DD-RSH-CAM run on ordered Sc0.125Al0.875N in Cm, tungsten at the scandium position, atomically ordered alloy (remark: spin-orbit coupling matters here, and is left out; less sure for a partly filled d or f shell) finished: (-2/0) thermodynamic transition level above the valence band edge = 5.52 eV, (-2/0) thermodynamic transition level below the conduction band edge = 0.49 eV
rev-vdW-DF2//r²SCAN+rVV10 run on Cu (111), bare, reaction Ru(EtCp)2 → Ru(EtCp)* + EtCp* (Ru(EtCp)2 = bis(ethylcyclopentadienyl)ruthenium) at a full inhibitor layer of acetic acid (bound by AcOH → C2H3O2* + ½ H2; 6.7 per nm²), less one molecule per cell,, lateral cell area: 1.48 nm² (remark: not checked against measurements; a product has no bond to the surface, and might desorb; the inhibitors move aside, over an unknown barrier) finished: ΔE, separated reactants → adsorbed products = 1.94 eV
HSE06 run on monoclinic hafnium oxide in P2_1/c, hydrogen interstitial defect, total spin moment of 1 μB in the 0 charge state and 0 μB in the -1 charge state (remark: one charge is never the lowest (negative U)) finished: configuration coordinate displacement ΔQ for the 0/-1 transition = 3.58 amu^½ Å, maximum ionic displacement between the 0 and -1 charge states = 0.56 Å
PBE0-D3(BJ)/SMD//B3LYP-D4 run on aqueous cleavage of the Ge-N bond of Ge(OH)3-NHGeH3 (a cluster model of germanium oxynitride) by HF2⁻, plus 3 explicit H2O, etchant conc. 1 M, proceeding associatively (remark: this method missed its lab check) finished: Gibbs free energy of the product complex relative to the separated reactants at 25 °C = -19.8 kJ/mol
ωB97M-V//ωB97X-D3(BJ) run on gas-phase addition pathway from MoO2Br2 + H2 to Mo(OH)2Br2 (remark: not checked against measurements) finished: ΔH‡ (298 K, singlet path, vs. separated reactants) = 213.5 kJ/mol
optB88-vdW//rev-vdW-DF2 run on adsorbed HCl on Rh(111) with preadsorbed Cl at 7.0 atoms/nm², simulation cell of 1.01 nm² in the surface plane (remark: the same calculation in rev-vdW-DF2 missed its lab check on clean surfaces) finished: adsorbate binding energy (negative = attractive) = -0.29 eV
r2SCAN run on amorphous InZnO_x (In/Zn = 1/3), O atom (bonded to 1 In and 3 Zn; 3.29 Å from the defect) at an O vacancy (charge +2; the missing O was bonded to 2 In and 2 Zn; nearest metals In at 2.2 Å, Zn at 2.5 Å, Zn at 2.5 Å, In at 2.7 Å and In at 3.2 Å) (remark: such values missed their lab check; a learned potential made the glass; the sign means little, as η is near 1) finished: C_Q(¹⁷O) = -4.33 MHz, quadrupolar asymmetry parameter η_Q = 0.93
RPBE on r²SCAN geometries run on tantalum carbide (TaC) in Fm-3m, lithium diffusion by exchange with a vacancy, substitutional on the Ta site, paired with V_Ta (remark: not checked against measurements; the lowest pair isn't fully relaxed; activation energies built on it missed their lab check) finished: E_m (3D) = 4.53 eV, highest transition-state energy among the impurity hops, referenced to the ground-state impurity–vacancy complex = 1.94 eV
r²SCAN+rVV10 run on 4H-polytype SiC(0001) otherwise covered by H, reaction SiHCl3(g) → SiHCl2* + Cl* (dissociative adsorption) at two neighbouring top atoms (bare Si and bare Si), 0.98 nm² slab cell (remark: not checked against measurements; its electronic state is in doubt) finished: energy change on going from the separated reactants to the product = -2.88 eV
LAK on r²SCAN geometries run on low-density a-InGaZnO4 (ρ = 5.24 g/cm³), In atom (with a share of the trapped electrons; neighbours O at 2.16, 2.19, 2.35 and 2.44 Å; nearest metal In at 2.97 Å; 4.5 Å from the defect) at interstitial H (charge -1; as a hydroxyl; nearest metals Zn at 2.5 Å, In at 2.7 Å, Zn at 2.7 Å, Ga at 3.0 Å and Zn at 3.2 Å) (remark: such values missed their lab check, which had only other elements; a learned potential made the glass; metals trap two of the electrons, and in HSE06 such forms are almost never as stable as charge +1; includes a lasting rearrangement of the glass) finished: quadrupole coupling constant C_Q of ¹¹⁵In = -258 MHz, quadrupolar asymmetry parameter η_Q = 0.64
PBEsol run on amorphous SiO2 with 4.1 OH/nm², band of the rock of CH3 bonded to C (mixed with the C-C stretch of CH2 bonded to C and Si; skeletal bend at Si bonded to C and three O; the lower in wavenumber of 2 such; one mode per cell) at the reacting site after the step O-H* + Si(nPr)(OMe)3 → O-Si(nPr)(OMe)2* + MeOH, lateral cell size 1.5 nm² (remark: not checked against measurements; one small patch, and a learned potential made the glass; the product may have lower forms; rough, from few k-points) finished: infrared intensity per cell, sum of the two in-plane polarizations = 4.9 km/mol
r²SCAN-D4//ωB97X-D3(BJ) run on gas-phase DEA reaction AlH2Cl + e⁻ → AlH2 + Cl⁻ (remark: not checked against measurements) finished: thermodynamic threshold energy at 0 K = 1.48 eV
r²SCAN on r²SCAN+rVV10 geometries run on amorphous silicon oxycarbide with 9% C and no H (modelled as Si42C10O64), one HCl molecule, at one cell's lowest site, centred 3.31 Å from the nearest atom of the undisturbed glass, closest contact H to O 2.15 Å (remark: not checked against measurements; the glass is a bond-switching model; for the intact gas, which may also react with the glass) finished: insertion energy (from the gas phase, negative when bound) = -0.23 eV
harmonic transition-state theory on optB88-vdW//rev-vdW-DF2 run on elementary step CH2NH2* + * → CH2* + NH2* on Ni(111) (remark: the same calculation in rev-vdW-DF2 missed its lab check on barriers) finished: log10(k_1/s⁻¹), forward step, T = 200 °C = 2.0, log10(k_1/s⁻¹), forward step, T = 300 °C = 4.0, log10(k_1/s⁻¹), forward step, T = 400 °C = 5.4, log10 of the reverse rate constant in s⁻¹ at 300 °C, per site at unit coverages = 2.4
HSE06 on r²SCAN+rVV10 geometries run on wurtzite-type Al0.67Sc0.33N with boron substituted on 16.7% of the cation sites, (0001) film, -2% biaxial strain, Al24Sc16B8N48 SQS cell, homogeneous polarization switching via the h-BN-like structure (remark: not checked against measurements) finished: activation barrier for ferroelectric switching = 293.2 meV per formula unit
HSE06 on r²SCAN+rVV10 geometries run on Sr-doped, O-deficient tetragonal ZrO2 (P42/nmc) with Sr on 3.12% of cation sites and compensating vacancies on 1.56% of O sites, in-plane lattice fixed to the polar phase's (111) plane at -1% biaxial strain, most stable orientation of this phase, one Zr31SrO63 special quasirandom structure (remark: the same calculation in r2SCAN+rVV10 missed its lab check) finished: film energy relative to the polar orthorhombic phase (Pca2_1) film = 15.5 meV per formula unit
PBE0-D3(BJ)/SMD//B3LYP-D4 with no outer waters run on aqueous conversion of [Se(OH)3]⁺ (trigonal pyramidal, singlet) to [Se(OH)3(H2O)]⁺ (seesaw, singlet), reaction balanced with liquid water (remark: not checked against measurements) finished: ΔG° at 25 °C = 4.6 kJ/mol
optB88-vdW//rev-vdW-DF2 run on NiSi(010) surface step CH4(ad) → CH3(ad) + H(ad) (Ni/Si-terminated, cell edges b < a < c) (remark: the same calculation in rev-vdW-DF2 missed its lab check) finished: intrinsic activation energy of the surface step, from the adsorbed reactant = 1.32 eV, E_a,app (from the gas-phase reactant) = 1.16 eV
harmonic transition-state theory on optB88-vdW//rev-vdW-DF2 run on H-transfer step from adsorbed (CH3)3CNH2 to the Mo(110) surface, (CH3)3CNH2* → CH3C(CH2)(CH3)NH2* + H* (remark: the same calculation in rev-vdW-DF2 missed its lab check on barriers) finished: log10(k_1/s⁻¹), forward step, T = 200 °C = 6.0, log10(k_1/s⁻¹), forward step, T = 300 °C = 7.1, log10(k_1/s⁻¹), forward step, T = 400 °C = 7.9, log10 of the reverse rate constant in s⁻¹ at 300 °C, per site at unit coverages = 2.8, log10 of the reaction probability per gas-surface collision at 300 °C = 0.0
r²SCAN-D4/SMD//B3LYP-D4 run on water attack on cluster-modeled SiGeSn (SiH2(OH)-SnH3) with Si-Sn bond rupture in aqueous solution, pure water, 3 explicit water molecules added, direct reaction, no adduct formed (remark: this method missed its lab check) finished: relative Gibbs energy of the pre-reactive complex (25 °C, separated reactants as zero) = 12.3 kJ/mol, G_rel(TS1) for Si-O formation, Si-Sn scission and H transfer (T = 25 °C, separated reactants = 0) = 43.6 kJ/mol, intermediate free energy referenced to the free reactants (bond broken, entering group bonded to the centre, 25 °C) = 5.2 kJ/mol, relative Gibbs energy of TS2 (hydrogen transfer, 25 °C, separated reactants as zero) = 17.2 kJ/mol, Gibbs free energy of the product complex relative to the separated reactants at 25 °C = -66.8 kJ/mol
r²SCAN+rVV10//rev-vdW-DF2 run on an adlayer of C6H6 on Ru/Si-terminated CsCl-type RuSi(110), 0.97 nm² cell (remark: not checked against measurements) finished: E_ads per adsorbate at 1.0 nm⁻² (average, negative = bound) = -0.82 eV, E_ads per adsorbate at 2.1 nm⁻² (average, negative = bound) = -0.69 eV
PBEsol at r²SCAN's lattice run on diamond cubic silicon, substitutional arsenic atom paired with a carbon interstitial defect, charge -1, Cs symmetry, local vibrational mode: the highest of 2 finished: harmonic frequency calculated in the 64-atom host supercell with one k-point = 962 1/cm
LDA run on HfO2 + 12.5 at.% Si (cation basis), orthorhombic Pbca, antipolar, zero stress, one Hf28Si4O64 special quasirandom structure (SQS) (remark: not checked against measurements; the monoclinic phase is strongly distorted) finished: ΔE relative to the monoclinic phase = 91.3 meV per formula unit
r2SCAN run on Mo-terminated A15 Mo3Al(001) / 7 atomic planes of Ta-terminated rock-salt TaN(111) / Mo-terminated A15 Mo3Al(001) junction, stack listed bottom to top, 5:15:5 surface unit cells, maximum strain 2.1%, twist between close-packed rows of successive crystals 13° then 13° (remark: this method missed its lab check; an idealized interface; it has moments that may be an artifact; a lower structure may exist) finished: work of adhesion between TaN and upper Mo3Al = 4.24 J m-2